Simulation summary

Calculations on monoclinic LiV(HAsO₄)(AsO₄) in Pc with r2SCAN+U yield a volume of 11.3 Å³/atom.
Calculations on orthorhombic K₂CrOF₅ in Cmcm with r2SCAN+U yield a density of 2.97 g/cm³ and an energy above competing phases of 52 meV/atom.
With r2SCAN meta-GGA, we obtain for a (111)-oriented surface of tetragonal pentaniobium trisilicide in I4/mcm a work function of 4.10 eV.
With HSE06 hybrid DFT, we obtain for cubic Mg₃NiO₄ in Pm3̄m a highest vibration at Γ, without the longitudinal shift, in HSE06 of 542 cm⁻¹, a strength of the strongest infrared line in HSE06 of 2685 km/mol per formula unit, a strength per volume of all the infrared lines in HSE06 of 64.00 km/mol per Å³, a share of the strongest infrared line in the strength of all, in HSE06 of 57 % and a frequency of the strongest infrared line in HSE06 of 414 cm⁻¹.
With r2SCAN meta-GGA, we obtain for hexagonal Gd₂Os₃Al in P6₃/mmc a magnetic moment of 2.12 μB/atom.
With HSE06 hybrid DFT, we obtain for monoclinic GeSiSe₃ in P2₁/c a calculated band gap of 1.69 eV.
Calculations on chalcopyrite ZGP (temperature: 300) with Boltzmann equation in PBEsol yield a mean lattice thermal conductivity at 300 K by the Boltzmann equation in PBEsol of 40.72 W/(m K), a lattice thermal conductivity in its worst direction at 300 K by the Boltzmann equation in PBEsol of 40.67 W/(m K), a ratio of the best direction's lattice thermal conductivity to the worst's at 300 K by the Boltzmann equation in PBEsol of 1.00, a mean width of the phonons, as a share of their frequency, at 300 K by the Boltzmann equation in PBEsol of 0.59 % and a share of the lattice thermal conductivity that is tunnelling between modes at 300 K by the Boltzmann equation in PBEsol of 0.56 %. Experiment gives it a thermal conductivity of 36 W/(m K) (chalcopyrite, single crystal).
With derived from Berry phases for the Born charges (r2SCAN+U), we obtain for monoclinic FeV₂O₆ in C2/c a largest principal Born charge of V of 5.75 e.